Calculated properties

Within B3LYP-D4/C-PCM with no outer waters, [Ba(OH)2(H2O)5]⁰(aq) (distorted capped trigonal prismatic, singlet) is found to have a r(O–H) for the most positive H of 0.970 angstrom, a zero-point energy (ZPE) of 361.3 kJ mol⁻¹ and a coordination number of Ba of 7.
Within B3LYP-D4/C-PCM with no outer waters, [Sn(HPO4)(H2O)3]⁰(aq) (distorted seesaw, singlet, ligand bound by 1 phosphoryl O, protonated at phosphoryl O; ligand, in any protonation state: phosphate) is found to have a r(O–H) for the most positive H of 0.972 angstrom, a zero-point energy (ZPE) of 263.6 kJ mol⁻¹ and a coordination number of Sn of 4.
Within B3LYP-D4/C-PCM with no outer waters, the aqueous [Ru(C5HF6O2)(H2O)4]²⁺ ion (octahedral, doublet, ligand bound by 2 carbonyl O; ligand, in any protonation state: hexafluoroacetylacetonate) is found to have a r(O–H) for the most positive H of 0.975 angstrom, a zero-point energy (ZPE) of 446.8 kJ mol⁻¹ and a coordination number of Ru of 6.
Within B3LYP-D4/C-PCM with no outer waters, the aqueous [Zn(N2H4)(H2O)5]²⁺ ion (octahedral, singlet, ligand bound by 1 amine N; ligand, in any protonation state: hydrazine) is found to have a r(O–H) for the most positive H of 0.972 angstrom, a zero-point energy (ZPE) of 470.9 kJ mol⁻¹ and a coordination number of Zn of 6.
Within B3LYP-D4/C-PCM with no outer waters, aqueous-phase [TeO(HO2)(OH)4]− (octahedral, singlet, ligand bound by 1 O, protonated at O; ligand, in any protonation state: peroxide) is found to have a r(O–H) for the most positive H of 0.976 angstrom, a zero-point energy (ZPE) of 191.5 kJ mol⁻¹ and a coordination number of Te of 6.
aqueous [Ge(HO2)2(OH)3]⁻ (trigonal bipyramidal, singlet, ligand bound by 2 O, protonated at O ×2; ligand, in any protonation state: peroxide) was studied in B3LYP-D4/C-PCM with no outer waters, where its r(O–H) for the most positive H equals 0.973 angstrom, its zero-point energy (ZPE) equals 195.3 kJ mol⁻¹ and its coordination number of Ge equals 5.
aqueous-phase [MoO2(C3H4O3)(OH)(H2O)]− (distorted octahedral, singlet, ligand bound by 1 alcohol O and 1 carboxyl O; ligand, in any protonation state: L-lactate) was studied in B3LYP-D4/C-PCM with no outer waters, where its r(O–H) for the most positive H equals 0.970 angstrom, its zero-point energy (ZPE) equals 305.3 kJ mol⁻¹ and its coordination number of Mo equals 6.
Within B3LYP-D4/C-PCM with no outer waters, aqueous-phase [MoCl4(H2O)2]− (octahedral, S = 3/2) is found to have a r(O–H) for the most positive H of 0.973 angstrom, a zero-point energy (ZPE) of 140.5 kJ mol⁻¹ and a coordination number of Mo of 6.